GW (G₀W₀@r²SCAN) gives Ca2NH (Fd-3m) a computed band gap of 2.88 eV.